[DFT (r2SCAN)] Mo2RhCu5 (Amm2): cell parameter a = 4.248 Å, b = 5.306 Å, cell parameter along the c axis = 9.180 Å, D_calc = 9.831 g/cc, average nearest-neighbor distance ⟨d_NN⟩ = 2.546 Å, average distance between Mo and its 12 nearest neighbours = 2.644 Å
[r2SCAN-L] Cr8InGa (P4/m), 1 + 1 superlattice (remark: not the ground state; doubtful): E_f = 0.19 eV/atom
[DFT (r2SCAN)] Bi2 O8 Sb1 V1 (P2/c), 2/2 SL: atomic volume = 13.3 Å3/atom
[N12] Al1 C2 Mg1 Y6 (P4/mmm), 1/1 SL (remark: doubtful: it includes the strain energy of another functional's geometry): E_f = -0.27 eV/atom